Computed values

Compound; Symmetry; System; Theory; Remark; Result
OH-terminated amorphous HfO2 (6.7 OH nm⁻²); -; "reaction Hf(NMe2)4 → HfC8H24N4(H)* (in which the surface's O-H bond parts, with what it took from the surface in brackets; Hf(NMe2)4 = tetrakis(dimethylamido)hafnium) at a full inhibitor layer of benzenethiol (bound by PhSH + OH* → C6H5S* + H2O; 4.2 per nm²), 1.19 nm² of surface per supercell"; HSE06-D3(BJ)//r2SCAN+rVV10; "not checked against measurements; a product has no bond to the surface, and might desorb; one patch of a glass that a learned potential made; other bonds change too"; ΔE_rxn (separated reactants → adsorbed products) -0.11 eV
dissociative ionization of gaseous ZrCl(OH)2 to ZrCl(OH)⁺ + OH + 2e⁻ by electron impact; -; -; r2SCAN-D4//ωB97X-D3(BJ); not checked against measurements; 0 K thermochemical threshold energy 12.25 eV
β-Ga2O3 (C2/m) with 8.33% Ta occupancy of the Ga sublattice (N_Ta = 3.2×10²¹ cm⁻³); -; ordered neutral dopants, site CN = 6 (O neighbors), undoped-host lattice (r2SCAN), w/o SOC; LAK on r2SCAN geometries; "not checked against measurements; dopant states pin the Fermi level, so the carrier count is an estimate"; "mean energy of the second-lowest majority-spin Ta d level in the conduction band (above the valence band edge) 5.10 eV; bottom of the second-lowest majority-spin Ta d level in the conduction band (above the valence band edge) 4.72 eV; top of the second-lowest majority-spin Ta d level in the conduction band (above the valence band edge) 5.48 eV; filling of the second-lowest majority-spin Ta d level in the conduction band 23 %; share on Ta of the second-lowest majority-spin Ta d level in the conduction band 70 %"
wurtzite GaN; P63mc; interstitial Ti, in its lowest form at each charge; HSE06; not checked against measurements; "change in defect formation energy at -1.5% volumetric strain under hydrostatic deformation, charge state +2, Fermi level at the VBM 267 meV; change in defect formation energy at +1.5% volumetric strain under hydrostatic deformation, charge state +2, Fermi level at the VBM -258 meV; change in defect formation energy at -2% biaxial strain in the (001) plane for charge state +2, with the Fermi level at the VBM 810 meV; change in defect formation energy at +2% biaxial strain in the (001) plane for charge state +2, with the Fermi level at the VBM -485 meV; ΔE_form (-1% strain, uniaxial stress ∥ [100], q = +2, EF at VBM, most stable orientation) 207 meV; ΔE_form (+1% strain, uniaxial stress ∥ [100], q = +2, EF at VBM, most stable orientation) -61 meV"
Re3B; Cmcm, #63; -; PBEsol; "not checked against measurements; the lattice has imaginary phonons at 295 K in one or more functionals"; "ballistic conductance per unit area across the (111) plane 0.921 ×10¹⁵ S/m²; average Sharvin conductance per unit area over all plane orientations 0.815 ×10¹⁵ S/m²"
amorphous InGaZnO4 (cooled at 3 K/ps); -; O atom (bonded to 2 In and 1 Zn at 1.96 to 2.11 Å), defect-free, quenched sample 8; r2SCAN; "such values missed their lab check; a learned potential made the glass; the sign means little, as η is near 1"; "¹⁷O C_Q 4.78 MHz; electric field gradient asymmetry parameter 0.94"
gaseous BEt3; -; name: triethylborane; ωB97M-V//ωB97X-D3(BJ); -; "VIE 10.03 eV; adiabatic ionisation energy 9.11 eV"
C54 TiSi2; Fddd; interstitial N, in the lowest form on its migration path; PBEsol; "a rival form or path lies close; not checked against measurements"; trace of the relaxation volume tensor 7.9 Å^3
amorphous In-Ga oxide (In:Ga = 3:1); -; "O atom (bonded to 4 In; 2.91 Å from the defect) at an O vacancy holding two H (charge +2; as one H on metal and a hydroxyl; the missing O was bonded to 2 In and 2 Ga; nearest metals Ga at 2.0 Å, In at 2.2 Å, Ga at 2.2 Å, In at 2.7 Å and Ga at 3.4 Å)"; r2SCAN; "not checked against measurements; a learned potential made the glass; without the cell's charged background, about 0.2 eV higher per unit of positive charge; with the core hole its sign may differ"; "initial-state O 1s core-level shift (CLS) from the mean O binding energy in the defect-free film 0.36 eV; O 1s BE shift (initial state only, same atom, defective minus pristine) 0.18 eV"
Al(CH3)ClI on Al-terminated Al3Ti(110); -; -; RPBE//rev-vdW-DF2; "the same calculation in rev-vdW-DF2 missed its lab check on binding energies; some starts fell apart, so it may be short-lived"; "harmonic ΔG_ads at 200 °C, 10 Pa 0.36 eV; harmonic ΔG_ads at 300 °C, 10 Pa 0.63 eV; harmonic ΔG_ads at 400 °C, 10 Pa 0.90 eV"
amorphous In-Ga-Zn oxide (In:Ga:Zn = 3:1:2); -; "O atom (bonded to 1 In, 1 Ga and 2 Zn; 3.41 Å from the defect) at an O vacancy holding one H (charge +1; as H on metal; the missing O was bonded to 3 In and 1 Ga; nearest metals In at 2.0 Å, In at 2.2 Å, In at 2.3 Å, Ga at 2.8 Å and Zn at 3.2 Å)"; LAK on r2SCAN geometries; "such values missed their lab check; a learned potential made the glass"; ¹⁷O C_Q -3.43 MHz
zincblende indium arsenide; F-43m, #216; B(As) center, -2 charge state, 1 × 10²⁰ defects per cm³, at 300 K within the relaxation time approximation, excluding scattering by free carriers; HSE06 (partly with r2SCAN force constants) + T-matrix and Boltzmann transport; "the same calculation in r2SCAN missed its lab check on dopants that give free carriers; the defect's scattering is probably a little low"; "phonon frequency f_50 at 50% of the accumulated κph 1.0 THz; phonon mean free path at 50% cumulative thermal conductivity 470 nm"
4H-SiC; P63mc; Co on Si's site, 4H polytype, charge -2, spin 3/2, on the hexagonal site of Si, about C3v symmetry, nucleus: Si with 4 C at 1.82 to 1.91 Å, 3.07 Å from the atom with the most spin, mean of 3 alike; PBEsol on HSE06 geometries; the isotropic part lacks core polarization; "Fermi-contact hyperfine coupling a for silicon-29 -5.28 MHz; ²⁹Si dipolar hyperfine coupling T (A∥ = a_iso + 2T) -0.50 MHz"
gaseous BrF3; -; name: bromine trifluoride; CCSD(T)//ωB97X-D3(BJ); not checked against measurements; "VIE 12.29 eV; adiabatic ionisation energy 12.07 eV; vertical electron affinity 1.42 eV; electron affinity E(optimized neutral) − E(optimized anion) 3.14 eV; vertical electron detachment energy of the anion 4.78 eV"
hexagonal La2O3; P-3m1; Hf migration by the vacancy mechanism, path: the lowest for long-range travel within one plane, on La's site, paired with a vacancy of La, charge -2; PBEsol; not checked against measurements; diffusion barrier 1.92 eV
gas-phase dissociative electron attachment e⁻ + WO2Me2 → W(O)Me2⁻ + O; -; -; r2SCAN-D4//ωB97X-D3(BJ); not checked against measurements; 0 K thermochemical threshold energy 6.94 eV
Si40O40N18C10H14 model of amorphous SiOCN with 11 at.% hydrogen; -; reaction Si-N + HF → Si-F + H-N of one molecule with one Si-N bond, one reaction site chosen for its low-lying saddle point, scissile bond 1.73 Å, target Si with a first shell of 3 O and 1 N, leaving N with 1 H and 2 Si at 116° and 116° to the scissile bond; rev-vdW-DF2 on r2SCAN+rVV10 geometries; "not checked against measurements; the glass is a bond-switching model"; encounter complex energy relative to the infinitely separated molecule and glass -0.75 eV
CH3-functionalized α-cristobalite SiO2(101) with 4.9 Si–CH3 sites/nm²; -; "O atom (in O2; bonded to O, and to C of the surface) of reacted O2 (turned into CH3O2 (with CH3 from the slab, on Si)), coverage 0.61 × 10¹⁴ cm⁻²"; r2SCAN ΔSCF on r2SCAN+rVV10 geometries; "not checked against measurements; other products may be lower"; initial-state contribution to the oxygen 1s chemical shift from oxygen with 2 bonded hydrogen neighbours in H2O vapour 1.71 eV
the gas-phase reaction MgCl(OtBu) → MgCl + OtBu; -; -; a collision-limit estimate on ωB97M(2)//PBE0-D3(BJ); not checked against measurements; "maximum possible log10 k∞ at 200 °C, k∞ in s⁻¹ -24.6; maximum possible log10 k∞ at 300 °C, k∞ in s⁻¹ -17.1; maximum possible log10 k∞ at 400 °C, k∞ in s⁻¹ -11.8"
pentamolybdenum trisilicide (Mo5Si3); I4/mcm, #140; (1 1 0) surface plane, outer planes as cut: Mo2/Si/Mo2/Mo2Si2 at depths of 0.0/0.1/1.0/2.4 Å, axes: 9.7 × 9.7 × 4.9 Å; optB88-vdW//rev-vdW-DF2; not checked against measurements; workfunction 4.69 eV
hydroxylated wurtzite ZnO(0001), with 5.6 bridging OH per nm²; -; "Si atom (in Cl3Si; bonded to 3 Cl, and to O of the surface) of reacted SiCl4 (split into Cl3Si (on O) and Cl (on Zn)), coverage 0.92 per nm²"; HSE06 ΔSCF on r2SCAN+rVV10 geometries; "its lab check passed, but had no case like this; the slab has an unscreened polarization field; the slab's own field lowers the top's lines by roughly 0.2 eV against the substrate's; other products may be lower"; Si 2p3/2 core ionization energy (relative to the vacuum level of the surface with no adsorbate, calibrated using one experimental peak) 106.56 eV
Si at the Cu(111)/TaN(0001) coincidence interface with N-terminated WC-type TaN; -; one solute atom per 0.66 nm², with TaN strained -0.6% and -0.6% to fit a 4:3 surface-cell match at 30° rotation; PBEsol; "the same calculation in r2SCAN missed its lab check; an idealized interface, with no sites tried inside the TaN; the fracture surfaces are metastable"; free-surface minus interface segregation energy per solute atom (Rice-Wang, negative = embrittling), with the solute on the Cu fracture surface 0.13 eV
Br atom elimination from SnBrI2 upon gas-phase electron capture to leave the SnI2⁻ anion; -; -; CCSD(T)//ωB97X-D3(BJ); not checked against measurements; 0 K thermochemical threshold energy -0.37 eV
gas-phase reaction Ge(nPr)Cl3 → GeHCl3 + propene; -; -; CCSD(T)//PBE0-D3(BJ); not checked against measurements; one-step activation enthalpy at 298 K 337.3 kJ/mol
dissociation of Mo(HCl)NCl* into MoNCl* and HCl* on Mo/N-terminated β-Mo2N(001); -; -; RPBE//rev-vdW-DF2; -; reaction barrier measured from the adsorbed reactant 0.62 eV
bare W(110); -; "reaction [C4H10O3P]H* + Hf(MeCp)2Me(OMe) → [C4H10O3P]Hf(MeCp)2(OMe)* + CH4 (Hf(MeCp)2Me(OMe) = methoxo(methyl)bis(methylcyclopentadienyl)hafnium) at a full inhibitor layer of butylphosphonic acid (bound by BuPO3H2 → PC4H10O3* + ½ H2; 5.4 per nm²), less one molecule per cell,, 1.48 nm² cell"; optB88-vdW//r2SCAN+rVV10; "not checked against measurements; a spectator ligand has slipped on or left its metal; the reference layer relaxed to a lower form"; "ΔE_rxn (separated reactants → adsorbed products) 0.15 eV; energy of the separated products relative to the separated reactants 0.08 eV"
amorphous 10:1:1 indium-gallium-zinc oxide; -; "O atom (bonded to 2 In and 1 Ga; 2.78 Å from the defect) at an O vacancy holding two H (charge +2; as one H on metal and a hydroxyl; the missing O was bonded to 3 In; nearest metals In at 1.8 Å, In at 2.3 Å, In at 2.3 Å, In at 3.2 Å and In at 3.6 Å)"; r2SCAN; "not checked against measurements; a learned potential made the glass; without the cell's charged background, about 0.2 eV higher per unit of positive charge; with the core hole its sign may differ"; "initial-state O 1s core-level shift (CLS) from the mean O binding energy in the defect-free film 0.37 eV; O 1s BE shift (initial state only, same atom, defective minus pristine) 0.33 eV"
diamond-cubic Ge; Fd-3m; B on Ge's site next to interstitial H, at the measured lattice, charge 0, C3v symmetry, local vibrational mode: the highest of 4, mainly a stretch of B-H; RPBE; rough, as the stretch pulls hard on its neighbours; ω_harm (64-site cell, 1 k-point) 1966 cm-1
the aqueous cleavage of the Si-H bond of Si(SiH3)3-H (a cluster model of silicon) by HF2⁻; -; 3 further explicit waters, etchant at 1 mol/L, associative path; LC-ωPBE-D3(BJ)/SMD//B3LYP-D4; this method missed its lab check; "ΔG of the reactant complex vs. separated reactants (25 °C) 28.4 kJ/mol; Gibbs free energy of the first transition state (Si-F bond formation and 2 H transfers) relative to the separated reactants at 25 °C 77.8 kJ/mol; ΔGIM relative to the sum of the isolated reactants (adduct intermediate, T = 25 °C) 72.7 kJ/mol; relative Gibbs energy of TS2 (Si-H cleavage and H transfer, 25 °C, separated reactants = 0) 89.1 kJ/mol; Gibbs free energy of the product complex relative to the separated reactants at 25 °C -18.3 kJ/mol"
splitting of a free GeO2 molecule into neutral GeO and O fragments; -; -; PBE0-D3(BJ)//ωB97X-D3(BJ); not checked against measurements; dissociation energy at 0 K 2.92 eV
gas-phase reaction Sn(NEtMe)4 + H2O → Sn(NEtMe)3(OH) + HNEtMe; -; -; r2SCAN-D4//PBE0-D3(BJ); "not checked against measurements; the reactants first form a complex; the barrier from the reactants' complex may be much higher"; one-step barrier height in enthalpy at 298 K with respect to the free reactants -18.5 kJ/mol
amorphous In-Ga-Zn oxide (In:Ga:Zn = 1:3:6); -; "O atom (bonded to 2 Ga and 1 Zn; 2.03 Å from the defect) at an O vacancy (charge +2; the missing O was bonded to 1 Ga and 2 Zn; nearest metals Ga at 1.8 Å, Zn at 2.6 Å, Zn at 3.0 Å, Zn at 3.3 Å and Zn at 3.5 Å)"; HSE06 on r2SCAN geometries; "such values missed their lab check; a learned potential made the glass; includes a lasting rearrangement of the glass"; ¹⁷O C_Q -5.66 MHz